aluminum niobate (space group Pnc2, No. 30), +2.4% [100] uniaxial strain, lateral dimensions fixed by vdW-DF-cx → theoretical energy band gap 2.99 eV